Task: estimate the a mean-field microkinetic model on rev-vdW-DF2 (worse than guessing on published processes) result for thermal ALD of Rh on Rh(111) from Rh(EtCp)(cod), then N2H4 (doses: 10 Pa for 2 s then 100 Pa for 10 s, with 5 s purges, cod: 1,5-cyclooctadiene) (remark: this model missed its lab check; the model has no sink for the precursor's carbon, so any that stays limits growth; self-limited growth).
Answer: net Rh loading per cycle at T = 400 °C 1.3 atoms/nm²

Task: estimate the a mean-field microkinetic model on optB88-vdW//rev-vdW-DF2 (worse than guessing on published processes) result for an ABC-type thermal ALD process (A = RhF6, B = SiH4, C = H2) for RhSi on Si-terminated RhSi(011) in the MnP structure (lattice constants b < a < c) (doses: 10 Pa for 2 s then 100 Pa for 10 s then 100 Pa for 10 s, with 5 s purges) (remark: this model missed its lab check; some by-products' volatility is assumed; saturation is unsure, as dense layers rebuild the surface; self-limited growth; the amount may depend on the film's assumed reach).
Answer: net Rh loading per cycle at T = 400 °C 11 atoms/nm² and net Si loading per cycle at T = 400 °C 15 atoms/nm²